We ran DFT-r2SCAN on Ru1 Sc1 Sn4 (I4/mcm) and found that its Bader partial charge averaged over Sc sites is 1.47 e, its Bader partial charge averaged over Ru sites is -0.93 e and its Bader partial charge averaged over Sn sites is -0.13 e. We ran DFT-r2SCAN on Br2 F4 Ir1 Rb2 (I4/mmm) and found that its Bader partial charge averaged over Rb sites is 0.90 e, its Bader partial charge averaged over Ir sites is 1.74 e, its Bader partial charge averaged over Br sites is -0.44 e and its Bader partial charge averaged over F sites is -0.66 e. We ran DFT-r2SCAN on As2 Cu2 K1 Li2 (R$\bar{3}$m) and found that its Bader partial charge averaged over K sites is 0.77 e, its Bader partial charge averaged over Li sites is 0.86 e, its Bader partial charge averaged over Cu sites is -0.06 e and its Bader partial charge averaged over As sites is -1.19 e. We ran DFT-r2SCAN on Mg3 Pt2 Y1 (C2/m) and found that its Bader partial charge averaged over Y sites is 1.74 e, its Bader partial charge averaged over Mg sites is 1.44 e and its Bader partial charge averaged over Pt sites is -3.03 e. We ran DFT-r2SCAN on Y3Pt2Ga7 (Cmmm) and found that its Bader partial charge averaged over Y sites is 1.68 e, its Bader partial charge averaged over Pt sites is -1.72 e and its Bader partial charge averaged over Ga sites is -0.23 e. We ran DFT-r2SCAN on ordered Hf$_{0.5}$Zr$_{1.5}$Sn (P$\bar{4}$m2) and found that its Bader partial charge averaged over Hf sites is 0.47 e, its Bader partial charge averaged over Zr sites is 1.06 e and its Bader partial charge averaged over Sn sites is -1.83 e. We ran DFT-r2SCAN on Ce1 Mg1 Ni4 (F$\bar{4}$3m) and found that its Bader partial charge averaged over Ce sites is 1.15 e, its Bader partial charge averaged over Mg sites is 1.52 e and its Bader partial charge averaged over Ni sites is -0.67 e. We ran r²SCAN+rVV10 on C$_{10}$H$_{16}$O (P2$_1$) and found that its Bader partial charge averaged over C sites is 0.10 e, its Bader partial charge averaged over H sites is 0.02 e and its Bader partial charge averaged over O sites is -1.22 e.